Computed values

When a neutral Mg vacancy defect (next to 8 Mg) in D03 Mg<sub>3</sub>Y (Fm-3m) (Y-rich case, periodic cell with 32 atoms) is calculated with MACE-MPA-0 (machine-learned potential), the formation energy is 1.66 eV.
We ran r²SCAN on a neutral Se interstitial in CdHg5Se2Te4 (Cm) (36-atom cell, from the pure elements) (remark: doubtful: it includes the strain energy of another functional's geometry) and found that its formation energy is 1.36 eV.
When a neutral Sn-on-Se antisite defect (site 1 of 2) in GeSe<sub>6</sub>Sn<sub>5</sub> (C2/m) (36-atom cell, μ<sub>i</sub> = μ<sub>i</sub>(pure element)) is calculated with PET-OMat-S (machine-learned potential) (remark: doubtful: the cell's symmetry or starting geometry may have kept it from a lower structure), the formation energy is 1.57 eV.
We ran HSE on a neutral Ti vacancy defect (site 3 of 3) in Nb<sub>2</sub>Ru<sub>7</sub>Ta<sub>2</sub>Ti<sub>3</sub> (Pm) (28-atom cell, μ<sub>i</sub> = μ<sub>i</sub>(pure element)) (remark: doubtful: it includes the strain energy of another functional's geometry) and found that its formation energy is 3.88 eV.
We ran PET-OMat-S (machine-learned potential) on a neutral Mn vacancy defect in MnNi<sub>2</sub>Zn (P4/mmm) (32-atom cell, μ<sub>i</sub> = μ<sub>i</sub>(pure element)) (remark: doubtful: it relaxed to a cell whose proportions differ from the given one's by over 8%) and found that its formation energy is 1.59 eV.
We ran GGA-PBEsol on a neutral Sn-on-Ru antisite defect in La<sub>3</sub>Ru<sub>2</sub>Sn<sub>7</sub> (P2/m) (24-atom cell, μ<sub>i</sub> = μ<sub>i</sub>(pure element)) and found that its formation energy is 1.29 eV.
When a neutral O vacancy defect (site 1 of 5) in B<sub>3</sub>Cd<sub>5</sub>FO<sub>9</sub> (Cm) (36-atom cell, μ<sub>i</sub> = μ<sub>i</sub>(pure element)) is calculated with MACE-MPA-0 (machine-learned potential), the formation energy is 4.74 eV.
When a neutral Zr vacancy defect (4-fold site) in LaNbO<sub>8</sub>Zr<sub>2</sub> (C2) (24-atom cell, μ<sub>i</sub> = μ<sub>i</sub>(pure element)) is calculated with r²SCAN, the formation energy is 15.83 eV.